Computed values

| Formula | Symmetry | Case | Method | Result |
|---|---|---|---|---|
| S₄SbV | #187 | - | DFT-LDA | magnetic moment 0.08 μB/atom |
| lead bismuth niobium oxide (Pb₂BiNbO₆) | #25 | pressure: 2 GPa | HSE06@PBE | theoretical bandgap 2.18 eV |